Computed values

## WGeSi (I4mm), (110) surface, 9.3 Å film
r²SCAN results
density of electronic states g(E) within roughly 0.2 eV on either side of the Fermi level: 0.548 states/eV per atom